monoclinic intermetallic LaY2Fe2Ni7 (space group #5) / PBEsol / calculated VBM–CBM gap 0.0 eV
orthorhombic Sr4SiGeO8 (space group #65) / rSCAN / calculated VBM–CBM gap 4.0 eV
tetragonal BaGeP2 (space group #122) / HSE06 / calculated VBM–CBM gap 1.2 eV
tetragonal intermetallic Ir4Ru5 (space group #139) / r2SCAN / calculated VBM–CBM gap 0.0 eV
VZrCN (space group R-3m), (11-20) surface, 6.2 Å film / PBEsol / calculated VBM–CBM gap 0.0 eV
AgTaO3 (space group Pm-3m) / HSE06 / calculated VBM–CBM gap 3.5 eV
Rb2NaP (space group P63/mmc) / PBEsol / calculated VBM–CBM gap 0.3 eV
monoclinic Sb3Te2Se2 (space group #12), (010) facet, 10.7 Å film / r2SCAN / calculated VBM–CBM gap 0.0 eV